With r²SCAN+rVV10, we obtain for alpha-beryllium dichloride (T = 600 K) a lattice thermal conductivity along the c axis of 5.5 W/(m·K).
Calculations on wadsleyite (Mg2SiO4) (space group Imma) (at 600 K) with r2SCAN yield an a-axis lattice thermal conductivity of 11 W/(m·K), a lattice thermal conductivity κl in the b direction of 9.2 W/(m·K) and a lattice thermal conductivity along the c axis of 8.3 W/(m·K).
With r2SCAN, we obtain for Dy-211 (BaDy2CuO5) (T = 300 K) a κ_lat of 4.2 W/(m·K), an isotopically pure κph of 4.3 W/(m·K), a lattice contribution to the thermal conductivity with 100 nm grains of 2.8 W/(m·K), a lattice thermal diffusivity αL of 1.7 mm²/s, an isochoric heat capacity Cv of 2.56 MJ/(m³ K) and a heat-capacity-weighted mean anharmonic linewidth relative to frequency (%) of 2.2.
With r2SCAN, we obtain for B6As (boron subarsenide) (space group R-3m, No. 166) (T = 300 K) a κ_lat of 140 W/(m·K), an isotopically pure κph of 150 W/(m·K), a lattice contribution to the thermal conductivity with 100 nm grains of 31 W/(m·K), a lattice thermal diffusivity αL of 63 mm²/s, an isochoric heat capacity Cv of 2.21 MJ/(m³ K) and a heat-capacity-weighted mean anharmonic linewidth relative to frequency (%) of 0.18. Experiment gives B6As (R-3m) a thermal conductivity of 1.2 W/(cm K) (rhombohedral).
With r2SCAN, we obtain for Rb2PtC2 (space group P-3m1) (at 300 K) an a-axis lattice thermal conductivity of 1.4 W/(m·K), a lattice thermal conductivity κl in the b direction of 1.4 W/(m·K) and a lattice thermal conductivity along the c axis of 17 W/(m·K).
With r2SCAN, we obtain for delafossite LaCuO2 (T = 600 K) a κ_lat of 6.0 W/(m·K), an isotopically pure κph of 6.0 W/(m·K), a lattice contribution to the thermal conductivity with 100 nm grains of 3.4 W/(m·K), a lattice thermal diffusivity αL of 2.7 mm²/s, an isochoric heat capacity Cv of 2.18 MJ/(m³ K) and a heat-capacity-weighted mean anharmonic linewidth relative to frequency (%) of 6.3.
With r2SCAN, we obtain for Ag2PdPt3S8 (space group P2/m, No. 10) (T = 600 K) an a-axis lattice thermal conductivity of 2.0 W/(m·K), a lattice thermal conductivity κl in the b direction of 2.6 W/(m·K) and a lattice thermal conductivity along the c axis of 2.1 W/(m·K).
With r2SCAN, we obtain for NaZnHP2O7 (space group P-1, No. 2) (T = 300 K) an a-axis lattice thermal conductivity of 1.9 W/(m·K), a lattice thermal conductivity κl in the b direction of 1.7 W/(m·K) and a lattice thermal conductivity along the c axis of 1.6 W/(m·K).
Calculations on Y3O4Br (space group Cmcm, No. 63) (T = 300 K) with r2SCAN yield an a-axis lattice thermal conductivity of 7.8 W/(m·K), a lattice thermal conductivity κl in the b direction of 4.4 W/(m·K) and a lattice thermal conductivity along the c axis of 6.5 W/(m·K).
Calculations on Mg2GeO4 (magnesium orthogermanate) (space group Imma, No. 74) (T = 300 K) with r2SCAN yield a κ_lat of 20 W/(m·K), an isotopically pure κph of 21 W/(m·K), a lattice contribution to the thermal conductivity with 100 nm grains of 10 W/(m·K), a lattice thermal diffusivity αL of 7.2 mm²/s, an isochoric heat capacity Cv of 2.85 MJ/(m³ K) and a heat-capacity-weighted mean anharmonic linewidth relative to frequency (%) of 1.2.
With r2SCAN, we obtain for YBiO3 (space group C2/c, No. 15) (T = 300 K) an a-axis lattice thermal conductivity of 2.6 W/(m·K), a lattice thermal conductivity κl in the b direction of 2.2 W/(m·K) and a lattice thermal conductivity along the c axis of 2.1 W/(m·K).
Calculations on AgMgAsO4 (space group I-4, No. 82) (T = 300 K) with r2SCAN yield a κ_lat of 1.9 W/(m·K), an isotopically pure κph of 1.9 W/(m·K), a lattice contribution to the thermal conductivity with 100 nm grains of 1.5 W/(m·K), a lattice thermal diffusivity αL of 0.94 mm²/s, an isochoric heat capacity Cv of 2.01 MJ/(m³ K) and a heat-capacity-weighted mean anharmonic linewidth relative to frequency (%) of 4.1.